First-principles data

formula	case	functional	remark	net per-cycle Ru growth at 200 °C [atoms/nm²]
thermal ALD of Ru on Ru(10-11) using RuO4 and H2	doses: 10 Pa for 2 s then 100 Pa for 10 s, with 5 s purges	a mean-field microkinetic model on r²SCAN+rVV10//rev-vdW-DF2 (worse than guessing on published processes)	this model missed its lab check; no growth of Ru; that may be false, as this functional puts deposition too far uphill	0.00